Task: estimate the r2SCAN result for Sr3Ir2Zn4 (space group C2/m).
Answer: (ρλ)_max (worst transport axis) 34.3 ×10⁻¹⁶ Ω m²